compound & case & method & remark & E_B(Zn 2p) − ⟨E_B(Zn 2p, defect-free film)⟩ [eV] \\
\hline
underdense amorphous InGaZnO4 of density 4.75 g/cm³ & Zn atom (with a share of the trapped electrons; neighbours O at 1.99, 2.00 and 2.04 Å; nearest metal Zn at 2.35 Å; 2.98 Å from the defect) at an O vacancy holding one H (charge -1; as H on metal; the missing O was bonded to 1 In, 2 Ga and 1 Zn; nearest metals Ga at 1.9 Å, Ga at 2.2 Å, In at 2.3 Å, Ga at 2.9 Å and Zn at 3.0 Å) & HSE06 ΔSCF on r2SCAN geometries & not checked against measurements; a learned potential made the glass; metals trap two of the electrons, and in HSE06 such forms are almost never as stable as charge +1; without the cell's charged background, about 0.2 eV higher per unit of positive charge & -0.26 \\